DFT results

When a neutral vacant Cu site in Rb3Y4Cu6O4I13 in Pmma (Cu-rich) is calculated with DFT (r2SCAN), the E_f is -0.02 eV.
When a neutral vacant Ni site in orthorhombic dinickel silicide (Ni-rich) is calculated with DFT (r2SCAN), the E_f is 1.17 eV.
We ran DFT (r2SCAN) on a neutral vacant S site in NaSr3SiS3 in P-1 (S-rich) and found that its E_f is 4.62 eV.
When a neutral vacant I site in Rb4CaBiI3 in P4/nmm (I-rich) is calculated with r2SCAN+rVV10, the E_f is 3.65 eV.
When a neutral vacant O site in LaAlGe3O9 in R-3 (O-rich) is calculated with DFT (r2SCAN), the E_f is 4.22 eV.
When a neutral Cu vacancy in NaLi2Tl3Cu2In2S10 in C2 (Cu-rich) is calculated with DFT (r2SCAN), the E_f is 1.21 eV.
We ran r2SCAN+rVV10 on a neutral S vacancy in Ca12Mg6Sb4As2S9 in C2/m (S-rich) and found that its E_f is 5.35 eV.
We ran DFT (r2SCAN) on a neutral vacant Ba site in Ba2Ag2Te3 in R-3m (Ba-rich) and found that its E_f is 5.54 eV.
We ran DFT (r2SCAN) on a neutral vacant Mn site in Heusler Pd2MnAl in Fm-3m (Mn-rich) and found that its E_f is 1.34 eV.
We ran r2SCAN+rVV10 on a neutral La vacancy in La2IrGe3 in Fmmm (La-rich) and found that its E_f is 4.89 eV.
When a neutral vacant Ni site in Ni5Pd4 in I4/mmm (Ni-rich) is calculated with DFT (r2SCAN), the E_f is 0.99 eV.
We ran DFT (r2SCAN) on a neutral N vacancy in Zr4BN2 in Cmcm (N-rich) and found that its E_f is 4.28 eV.
We ran DFT (r2SCAN) on a neutral vacant O site in Ag3SiO4 in R3c (O-rich) and found that its E_f is 1.35 eV.
When a neutral vacant O site in BaMn(BO3)2 in R-3 (O-rich) is calculated with r2SCAN+rVV10, the E_f is 2.84 eV.
We ran r2SCAN+rVV10 on a neutral Se vacancy in Y2CdSe4 in Imma (Se-rich) and found that its E_f is 2.82 eV.
We ran DFT (r2SCAN) on a neutral Ca vacancy in CaSn2Te3 in Cmmm (Ca-rich) and found that its E_f is 4.02 eV.
We ran DFT (r2SCAN) on a neutral vacant Ni site in NiPdAl2Si2 in P-4m2 (Ni-rich) and found that its E_f is 2.14 eV.
When a neutral vacant N site in Sr3Al2N4 in Pnna (N-rich) is calculated with r2SCAN+rVV10, the E_f is 4.01 eV.
We ran r2SCAN+rVV10 on a neutral In vacancy in ScInP2 in P3m1 (In-rich) and found that its E_f is 2.69 eV.
When a neutral vacant Si site in Sr7Si21N32 in Pm (Si-rich) is calculated with DFT (r2SCAN), the E_f is 0.59 eV.
When a neutral vacant Ni site in Ti6Ni17Ge4Si3 in Fmm2 (Ni-rich) is calculated with DFT (r2SCAN), the E_f is 0.16 eV.
We ran HSE06+D3 on a neutral vacant S site in CaSnS2 in P2_1/m (S-rich) and found that its E_f is 2.72 eV.
When a neutral Ga vacancy in La3Ga3Mo2O12 in P1 (Ga-rich) is calculated with DFT (r2SCAN), the E_f is -0.48 eV.
We ran DFT (r2SCAN) on a neutral vacant N site in Be4ThN4 in P4_2/mmc (N-rich) and found that its E_f is 3.85 eV.
When a neutral vacant O site in Y2IrO6 in P2_1/c (O-rich) is calculated with DFT (r2SCAN), the E_f is 2.50 eV.
We ran r2SCAN+rVV10 on a neutral vacant Te site in Mg3In2Te4 in P-3m1 (Te-rich) and found that its E_f is 2.98 eV.
We ran DFT (r2SCAN) on a neutral vacant O site in Nb2Mo3O14 in Pmn2_1 (O-rich) and found that its E_f is 2.41 eV.
When a neutral vacant Zn site in Cs2Zn3S4 in Ibam (Zn-rich) is calculated with DFT (r2SCAN), the E_f is 3.55 eV.
When a neutral vacant Si site in Ba7Si21N32 in Pm (Si-rich) is calculated with DFT (r2SCAN), the E_f is 0.44 eV.
When a neutral vacant Ho site in HoIrPb in P-62m (Ho-rich) is calculated with DFT (r2SCAN), the E_f is 3.93 eV.
When a neutral vacant O site in KNbTeO6 in Ima2 (O-rich) is calculated with hybrid DFT (HSE06), the E_f is 2.10 eV.
We ran r2SCAN+rVV10 on a neutral vacant Cu site in Tl2CuVSe4 in Fddd (Cu-rich) and found that its E_f is 1.10 eV.